First-principles data

- wurtzite BeO in P63mc, B on Be's site next to a vacancy of Be, charge -1: r2SCAN meta-GGA (remark: such values missed their lab check, which had only other elements) initial-state Be 1s binding-energy shift from the perfect crystal (mean over 2 atoms 2.3 Å from the defect's centre, the lower in value of 2 sorts there) -0.80 eV, initial-state Be 1s binding-energy shift from the perfect crystal (mean over 2 atoms 2.3 Å from the defect's centre, the higher in value of 2 sorts there) -0.53 eV, initial-state Be 1s binding-energy shift from the perfect crystal (one atom 3.3 Å from the defect's centre) -1.10 eV, initial-state Be 1s binding-energy shift from the perfect crystal (mean over 2 atoms 3.5 Å from the defect's centre) -1.12 eV, initial-state Be 1s binding-energy shift from the perfect crystal (mean over 2 atoms 3.8 Å from the defect's centre) -1.10 eV